Simulation summary

We ran DFT-HSE06 on a W–Sr defect pair (W_Hf–Sr_Hf) in ordered Hf0.5Zr0.5O2 (#7) (polar orthorhombic phase, Hf and Zr in alternate (001) planes, charge -2, spin 1, about C1 symmetry, nucleus: O with 1 Zr at 1.97 Å, 1 W at 2.00 Å and 1 Sr at 2.26 Å, 2.0 Å from the atom with the most spin) and found that its principal ¹⁷O hyperfine value (smallest in size) is -0.28 MHz, its principal ¹⁷O hyperfine value (middle in size) is 5.27 MHz, its principal ¹⁷O hyperfine value (largest in size) is -6.11 MHz and its core-polarization part of the isotropic ¹⁷O hyperfine coupling is 2.83 MHz.
We ran DFT-HSE06 on a Re dopant on a Si site in alpha-quartz SiO2 (charge 0, spin 1/2, about C2 symmetry, nucleus: O with 2 Si at 1.61 Å, 3.89 Å from the atom with the most spin, mean of 2 alike) and found that its principal ¹⁷O hyperfine value (smallest in size) is -0.12 MHz, its principal ¹⁷O hyperfine value (middle in size) is -0.18 MHz, its principal ¹⁷O hyperfine value (largest in size) is -1.00 MHz and its core-polarization part of the isotropic ¹⁷O hyperfine coupling is 0.12 MHz.
When Sc on Hf's site next to a vacancy of O in monoclinic HfO2 (P21/c) (charge +2, spin 1/2, on the O site with 3 Hf at a mean 2.08 Å, about C1 symmetry, nucleus: O with 1 Sc at 2.17 Å and 2 Hf at 2.19 to 2.31 Å, with the most spin) is calculated with DFT-HSE06, the principal ¹⁷O hyperfine value (smallest in size) is 70.7 MHz, the principal ¹⁷O hyperfine value (middle in size) is 72.3 MHz, the principal ¹⁷O hyperfine value (largest in size) is -279 MHz and the core-polarization part of the isotropic ¹⁷O hyperfine coupling is 100 MHz.
When Fe on Ge's site in rutile GeO2 (P42/mnm) (charge 0, spin 1, about D2h symmetry, nucleus: O with 3 Ge at 1.87 to 1.93 Å, 4.31 Å from the atom with the most spin, mean of 2 alike) is calculated with DFT-HSE06, the principal ¹⁷O hyperfine value (smallest in size) is -0.16 MHz, the principal ¹⁷O hyperfine value (middle in size) is -0.19 MHz, the principal ¹⁷O hyperfine value (largest in size) is 1.01 MHz and the core-polarization part of the isotropic ¹⁷O hyperfine coupling is -0.36 MHz.
We ran DFT-HSE06 on a Zn–Fe defect pair (Zn_Ga–Fe_Ga) in beta-Ga2O3 (#12) (charge +1, spin 3/2, on the Ga site with 4 O at a mean 1.84 Å and the Ga site with 6 O at a mean 2.00 Å, about C1 symmetry, nucleus: O with 1 Fe at 1.90 Å and 3 Ga at 1.92 to 2.17 Å, 1.9 Å from the atom with the most spin) (remark: the ground state is unsure) and found that its principal ¹⁷O hyperfine value (smallest in size) is -6.54 MHz, its principal ¹⁷O hyperfine value (middle in size) is -7.78 MHz, its principal ¹⁷O hyperfine value (largest in size) is 7.87 MHz and its core-polarization part of the isotropic ¹⁷O hyperfine coupling is -3.66 MHz.
When a Zr–Si defect pair (Zr_Al–Si_Al) in α-Al2O3 (#167) (charge -1, spin 1/2, about C1 symmetry, nucleus: O with 1 Si at 1.75 Å and 3 Al at 1.87 to 2.13 Å, 3.58 Å from the atom with the most spin) is calculated with DFT-HSE06 (remark: this charge is never the stable one), the principal ¹⁷O hyperfine value (smallest in size) is -7.92 MHz, the principal ¹⁷O hyperfine value (middle in size) is -8.25 MHz, the principal ¹⁷O hyperfine value (largest in size) is -11.1 MHz and the core-polarization part of the isotropic ¹⁷O hyperfine coupling is 0.34 MHz.
We ran DFT-HSE06 on a Rh dopant on a Ti site in rutile TiO2 (charge +1, spin 1, about Cs symmetry, nucleus: O with 3 Ti at 1.93 to 1.98 Å, 3.53 Å from the atom with the most spin, mean of 2 alike) and found that its principal ¹⁷O hyperfine value (smallest in size) is -0.27 MHz, its principal ¹⁷O hyperfine value (middle in size) is -1.18 MHz, its principal ¹⁷O hyperfine value (largest in size) is -2.72 MHz and its core-polarization part of the isotropic ¹⁷O hyperfine coupling is 0.81 MHz.
We ran DFT-HSE06 on a Te dopant on an O site in baddeleyite (ZrO2) (charge -1, spin 1/2, on the O site with 3 Zr at a mean 2.09 Å, about C1 symmetry, nucleus: O with 4 Zr at 2.14 to 2.28 Å, 2.25 Å from the atom with the most spin) and found that its principal ¹⁷O hyperfine value (smallest in size) is -2.43 MHz, its principal ¹⁷O hyperfine value (middle in size) is 3.56 MHz, its principal ¹⁷O hyperfine value (largest in size) is 5.35 MHz and its core-polarization part of the isotropic ¹⁷O hyperfine coupling is 0.48 MHz.
When N on O's site next to a vacancy of La in hexagonal La2O3 (P-3m1) (charge -3, spin 1/2, on the O site with 6 La at a mean 2.73 Å, about C1 symmetry, nucleus: O with 4 La at 2.35 to 2.46 Å, 4.32 Å from the atom with the most spin) is calculated with DFT-HSE06, the principal ¹⁷O hyperfine value (smallest in size) is -0.03 MHz, the principal ¹⁷O hyperfine value (middle in size) is -0.32 MHz, the principal ¹⁷O hyperfine value (largest in size) is -1.67 MHz and the core-polarization part of the isotropic ¹⁷O hyperfine coupling is 0.36 MHz.
When a vacancy–Na defect pair (V_O–Na_Zn) in ZnO (charge 0, spin 1/2, about Cs symmetry, nucleus: O with 4 Zn at 1.93 to 1.99 Å, 1.93 Å from the atom with the most spin, mean of 2 alike) is calculated with DFT-HSE06 (remark: this charge is never the stable one), the principal ¹⁷O hyperfine value (smallest in size) is -19.2 MHz, the principal ¹⁷O hyperfine value (middle in size) is -19.4 MHz, the principal ¹⁷O hyperfine value (largest in size) is -34.2 MHz and the core-polarization part of the isotropic ¹⁷O hyperfine coupling is 3.72 MHz.